- Cs3KRe2O8 (C2/m): HSE06 computed band gap 2.24 eV
- Tl2CaInBr5 (Cmc21): r2SCAN+rVV10 ΔE_hull 67 meV atom⁻¹, atomization energy per atom 3.19 eV atom⁻¹, density ρ 5.09 g/cm^3, formation enthalpy with spin-orbit coupling -1.260 eV atom⁻¹
- Fr6Po2O (P-3m1): r2SCAN+rVV10 average volume of francium atoms by Bader partitioning 43.6 Å³, average volume of polonium atoms by Bader partitioning 64.9 Å³, average volume of oxygen atoms by Bader partitioning 18.8 Å³
- InGa14Bi (Amm2): r²SCAN zz component of the In electric-field-gradient tensor in its principal axis system 3.38 ×10²¹ V/m², asymmetry parameter of the electric field gradient at In 0.36, magnitude of e²qQ/h at the In site 63.2 MHz, highest ν_NQR(In) 10.4 MHz, zz component of the Bi electric-field-gradient tensor in its principal axis system 6.02 ×10²¹ V/m², asymmetry parameter of the electric field gradient at Bi 0.39